Calculated properties

With G0W0@r2SCAN, with spin-orbit coupling where it matters, at 300 K, we obtain for Al3SiCN3 (Pm) (start: r²SCAN, carriers: electrons) a G0W0 electron density-of-states effective mass of 0.65 m₀.